HSE06-D3(BJ)//r2SCAN+rVV10 predicts that the etch step Cl(g) → Cl (on its neighbour Si), with the surface's Ge-Si (the named bond) parted (the first reaction of Cl• near the Ge-Si dimer bond of (*Si)2(*SiCl)GeCl; Ge in place of the reacting Si atom) on Si(100)-(2×1):Cl with one Cl on each dimer atom (1.18 nm² supercell) (remark: not checked against measurements; the path was followed in a higher electronic state; without the halogen atom's spin-orbit coupling) has a reaction energy (from the separated reactants to the product) of -1.68 eV.
rev-vdW-DF2 predicts that the reaction Al(iPr-amd)I* → AlI* + iPr-amd* on Al/Ni-terminated NiAl(110) (iPr-amd: N,N'-diisopropylacetamidinate) (remark: this method puts whole depositions too far uphill; a bond is so stretched that an adsorbate may be little more than its pieces) has a reaction energy (each species adsorbed separately) of 0.73 eV.
PBE0-D3(BJ) on r2SCAN+rVV10 geometries gives the reaction Al-O + HF → Al-F + H-O of one molecule with one Al-O bond in a-Al₂SiO₅ (site-averaged over 3 representative bonds) (remark: the same calculation in r2SCAN+rVV10 missed its lab check on reaction energies; a learned potential made the glass; the search is unsure in glasses with a metal; many such bonds gave no path; at some sites the attacked bond doesn't fully break) a reaction energy (from the free gas and the empty glass, negative if favourable) of -0.03 eV.
RPBE//rev-vdW-DF2 predicts that the reaction SiHCl* → SiCl* + H* on Ru/Si-terminated CsCl-type RuSi(110) (remark: not checked against measurements) has a reaction energy (each species adsorbed separately) of 0.02 eV.
RPBE//rev-vdW-DF2 gives *AlI₃ + *CuCl → *AlClI₃ + *Cu on Al-terminated θ-phase CuAl₂(001) (remark: this method puts whole depositions too far uphill; an adsorbate has partly split; the surface itself rearranges) a reaction energy (each species adsorbed separately) of 0.43 eV.
RPBE//rev-vdW-DF2 predicts that the reaction C2* → 2 C* on Al-terminated Al3Ta(110) (remark: not checked against measurements) has a reaction energy (each species adsorbed separately) of 1.36 eV.
r2SCAN+rVV10//rev-vdW-DF2 predicts that WHO₂Cl(a) → WO₂Cl(a) + H(a) on the W(110) facet (remark: this method puts whole depositions too far uphill) has a reaction energy (each species adsorbed separately) of -0.62 eV.
ωB97M-V//r2SCAN+rVV10 predicts that the reaction [C4H10O3P]* + Mo(cht)(CO)3 → [C4H10O3P]Mo(cht)(CO)2* + CO (Mo(cht)(CO)3 = tricarbonyl(cycloheptatriene)molybdenum) at a full inhibitor layer of butylphosphonic acid (bound by BuPO3H2 + OH* → PC4H10O3* + H2O; 3.4 per nm²) on OH-terminated amorphous SiO₂ (4.1 OH nm⁻²) (surface cell area 1.45 nm²) (remark: not checked against measurements; one patch of a glass that a learned potential made; the separated products may be too high; the slab has a lower form) has a reaction energy (from the separated reactants to the separated products) of 0.80 eV.
optB88-vdW//rev-vdW-DF2 gives CCHCHC(O)CHC(a) → CCHC(O)CHCC(a) + H(a) on the Mo(110) facet (remark: not checked against measurements) a reaction energy (each species adsorbed separately) of -0.01 eV.
HSE06-D3(BJ)//r2SCAN+rVV10 predicts that the reaction [C3H4F3S]* + MoO2Cl2 → Cl* + [C3H4F3S]MoO2Cl at a full inhibitor layer of CF3C2H4SH (bound by CF3C2H4SH + NH2* → C3H4SF3* + NH3; 3.4 per nm²), less one molecule per cell, on amorphous Si₃N₄ surface with 4.3 NH₂ nm⁻² and 4.3 NH nm⁻² (surface cell area 1.16 nm²) (remark: not checked against measurements; its edge-sharing tetrahedra may be unusually reactive; one patch of a glass that a learned potential made; the by-product is still bonded; the reference layer relaxed to a lower form; the slab has a lower form) has a reaction energy (from the separated reactants to an intermediate that still holds the by-product) of 0.45 eV.
HSE06-D3(BJ)//r2SCAN+rVV10 gives the etch step (*Ge)(*GeH)(*Si)SiH + H(g) → (*Ge)(*Si)SiH2 + *GeH• (H• breaking the Si-Ge dimer bond, from the Si side) on H-terminated Si₀.₅Ge₀.₅(100)-(2×1) surface with one H per dimer atom (one Si at the site coordinated before the step to H at 1.49 Å, Si at 2.36 Å and Ge at 2.40 and 2.45 Å, 1.22 nm² simulation cell) (remark: not checked against measurements; one random arrangement of the alloy) a reaction energy (from the separated reactants to the product) of -1.41 eV.
RPBE//rev-vdW-DF2 predicts that the reaction CH2N* → HCN* + H* on Co/Si-terminated CoSi(100) (remark: not checked against measurements) has a reaction energy (each species adsorbed separately) of 0.44 eV.
RPBE//rev-vdW-DF2 gives the reaction Ru(CH2CHCHCH2)(PhEt)* + O* → Ru(CH2CHCHCH2)* + cyclo[C(CH2CH3)CH(O)CHCHCHCH]* on Ru(10-11) (PhEt: ethylbenzene) (remark: this method puts whole depositions too far uphill) a reaction energy (each species adsorbed separately) of 0.87 eV.
RPBE//r2SCAN+rVV10 gives the reaction OH* + MeSO3H → O3SMe* + H2O (surface group's replacement) on hydroxylated wurtzite ZnO(0001) with 5.6 bridging OH/nm² (1.08 nm² supercell) (remark: not checked against measurements; the polar slab has an unscreened field; the product isn't quite the equation's) a reaction energy (from the separated reactants to the separated products) of -0.93 eV, a reaction energy (from the separated reactants to the adsorbed products, before desorption) of -1.66 eV and a desorption energy of the gaseous product of 0.73 eV.
optB88-vdW//rev-vdW-DF2 predicts that the elementary step CH₂CHCHCH₂O* + O* → CH₂CHCHCHO* + OH* on Rh(111) (remark: not checked against measurements) has a reaction energy (each species adsorbed separately) of -0.23 eV.
rev-vdW-DF2 predicts that CH₂CHCHC(a) → CHCHCHC(a) + H(a) on the Ir(211) facet (remark: not checked against measurements) has a reaction energy (each species adsorbed separately) of -0.31 eV.
r2SCAN+rVV10 gives the reaction Ga-O + H2O → Ga-OH + H-O of one molecule with one Ga-O bond in a-Ga₂O₃ (site-averaged over 3 representative bonds) (remark: this method missed its lab check on reaction energies; a learned potential made the glass; the search is unsure in glasses with a metal; many such bonds gave no path; at some sites the attacked bond doesn't fully break) a reaction energy (from the free gas and the empty glass, negative if favourable) of -0.34 eV.
r2SCAN+rVV10//rev-vdW-DF2 predicts that the elementary step CH₃C* + O* → CH₂C* + OH* on Cu(111) (remark: not checked against measurements) has a reaction energy (each species adsorbed separately) of -0.36 eV.
r2SCAN+rVV10//rev-vdW-DF2 predicts that CH₂CH(ads) → CH₂C(ads) + H(ads) on Al-terminated RuAl(100) (remark: not checked against measurements) has a reaction energy (each species adsorbed separately) of 0.78 eV.
rev-vdW-DF2//r2SCAN+rVV10 gives the reaction O-H* + Hf(MeCp)2Me(OMe) → O-Hf(MeCp)2(OMe)* + CH4 (Hf(MeCp)2Me(OMe) = methoxo(methyl)bis(methylcyclopentadienyl)hafnium) at a full inhibitor layer of bis(dimethylamino)dimethylsilane (bound by SiMe2(NMe2)2 + H* → SiC4H12N* + C2H7N; 1.7 per nm²) on amorphous HfO2 with 6.7 OH per nm² (1.19 nm² cell) (remark: not checked against measurements; a surface atom is drawn up, over an unknown barrier; one patch of a glass that a learned potential made) a reaction energy (from the separated reactants to the adsorbed products) of -0.82 eV.
rev-vdW-DF2 predicts that the reaction SiH3CH3* → CH3* + SiH3* on Si-terminated CoSi2(111) (remark: not checked against measurements) has a reaction energy (each species adsorbed separately) of -0.74 eV.
r2SCAN+rVV10 gives the reaction C6H5S* + H* → PhSH at a full inhibitor layer of benzenethiol (bound by PhSH + OH* → C6H5S* + H2O; 2.7 per nm²) on OH-terminated amorphous Al₂O₃ (7.2 OH nm⁻²) (surface cell area 1.11 nm²) (remark: this method missed its lab check on layers' densities and losses; one patch of a glass that a learned potential made; other bonds change too; the reference surface relaxed to a lower form; the slab has a lower form) a reaction energy (to the separated products) of 0.65 eV and a desorption energy of the gaseous product of 0.78 eV.
RPBE//r2SCAN+rVV10 gives the reaction MoOCl4 → MoCl4* + O* on bare WC(0001), ending in W (0.88 nm² cell) (remark: not checked against measurements) a reaction energy (from the separated reactants to the adsorbed products) of -4.40 eV.
rev-vdW-DF2 gives CNH* dissociation into NH* and C* on Ni(111) (remark: not checked against measurements) a reaction energy (each species adsorbed separately) of 0.13 eV.
optB88-vdW//rev-vdW-DF2 predicts that the elementary step CH₃O* → HCHO* + H* on β-Mo₂N(001) (Mo/N termination) (remark: not checked against measurements) has a reaction energy (each species adsorbed separately) of -0.25 eV.
optB88-vdW//rev-vdW-DF2 predicts that chlorine loss from adsorbed SiCl₃N(CH₃)₂ (SiCl₃N(CH₃)₂* → SiCl₂N(CH₃)₂* + Cl*) on the Si/Ti-terminated C54-TiSi₂(131) slab with bulk axes a < b < c (remark: not checked against measurements) has a reaction energy (each species adsorbed separately) of -2.16 eV.
r2SCAN+rVV10//rev-vdW-DF2 gives the decomposition of chemisorbed or physisorbed Ti(NH₃)F to surface-bound Ti(NH₂)F and H on N/Ti-terminated TiN(100) (remark: this method puts whole depositions too far uphill) a reaction energy (each species adsorbed separately) of -1.12 eV.
RPBE//rev-vdW-DF2 predicts that the splitting of adsorbed CO₂ into adsorbed CO and one oxygen adatom on the silicon-terminated (10-11) plane of hexagonal MoSi₂ (remark: not checked against measurements) has a reaction energy (each species adsorbed separately) of -1.23 eV.
r2SCAN+rVV10 gives the reaction Si-H + HF → Si-F + H2 of one molecule with one Si-H bond in amorphous H₁₂Si₁₀₈ (a-Si:H, 10 at.% H) (at one representative 1.5 Å bond, attacked Si with bond lengths Si–H 1.50 Å and Si–Si 2.35, 2.36 and 2.36 Å, leaving H bonded to 1 Si) (remark: this method missed its lab check on reaction energies; a learned potential made the glass; some cells of the glass have a lower form) a reaction energy (from the free gas and the empty glass, with the by-product removed to the gas, negative if favourable) of -0.99 eV.
rev-vdW-DF2 gives the reaction H2* → 2 H* on Ni/Si-terminated NiSi(111) precovered with 10.4 Si per nm² (1.16 nm² cell) (remark: not checked against measurements) a reaction energy (each species adsorbed separately) of -1.28 eV.
RPBE//rev-vdW-DF2 gives the reaction TiCpCl2* + AlH(CH3)2Cl* → TiHCpCl2* + Al(CH3)2Cl* on Al-terminated Al3Ti(110) (remark: this method puts whole depositions too far uphill; an adsorbate has partly split) a reaction energy (each species adsorbed separately) of 0.06 eV.
optB88-vdW//rev-vdW-DF2 gives the reaction ScHCp2* → ScCp2* + H* on Al/Sc-terminated Al3Sc(111) (remark: this method puts whole depositions too far uphill) a reaction energy (each species adsorbed separately) of -0.03 eV.